Simulation summary

When an O atom (bonded to 3 In and 1 Zn; 2.61 Å from the defect) at an O vacancy (charge 0; the missing O was bonded to 3 In and 1 Ga; nearest metals Ga at 1.4 Å, In at 1.9 Å, In at 2.2 Å, In at 2.6 Å and Ga at 3.4 Å) in amorphous InGaZnO4 is calculated with LAK on r²SCAN geometries (remark: such values missed their lab check; a learned potential made the glass), the ¹⁷O quadrupolar coupling constant C_Q is 1.42 MHz.